Crystal & System & Functional & Remark & Isotropic elastic dipole (positive for lattice expansion) [eV] \\
\hline
fcc metallic silver & point defect V$_{\mathrm{Ag}}$, in the lowest form on its migration path & PBEsol & this method missed its lab check & -3.9 \\
fcc nickel & point defect Ir$_{\mathrm{Ni}}$ & RPBE & this method missed its lab check & 5.0 \\